According to vdW-DF3-opt2, monoclinic Bi(IO3)2Br [C2] has a heat of formation of -0.63 eV per atom.
At the GGA-PBE level, the (001) surface of BaCa2Mg3Si3 [P4/nmm] shows a work function of 1.65 eV.
According to r²SCAN, tetragonal ordered Pd4Sb0.5P0.5 [P-4] has a calculated density of 10.55 g/cm³, a decomposition energy ΔE_d (compound minus competing phases) of 55 meV atom⁻¹, a cohesive energy E_c of 4.21 eV per atom and a DOS at the Fermi level of 0.52 per eV per atom.
At the r²SCAN level, TaBeB [P63/mmc] shows a heat of formation of -0.71 eV per atom.
At the RPBE level, cubic Pr4PtP3 (100) [Pm-3m] shows a hydrogen adsorption energy calculated with the RPBE functional of -0.29 eV, a CH3 adsorption energy using the revised PBE functional of Hammer, Hansen and Nørskov of 0.67 eV and a RPBE adsorption energy difference ΔE_H − ΔE_CH3 of -0.96 eV.
At the r2SCAN+rVV10 level, Cs2PdCd6 [C2/m] shows an atomic volume of 36.6 Å³ per atom.
According to vdW-DF-cx, trigonal CaPbGe2Cl14 [P-31c] has a calculated density of 2.49 g/cm³ and a decomposition energy ΔE_d (compound minus competing phases) of 40 meV atom⁻¹.
According to r²SCAN, hexagonal TiReP [P-62m] has an atomic volume of 13.8 Å³ per atom.